NbFr2SeI5 (I4mm, No. 107) was studied in r2SCAN+D3(BJ)-ATM, where its cell volume per atom equals 42.5 Å^3/atom.
Within BEEF-vdW, V2TaSn (Cmcm) (-2.25% biaxial strain in the (001) plane) is found to have a cell volume per atom of 16.1 Å^3/atom.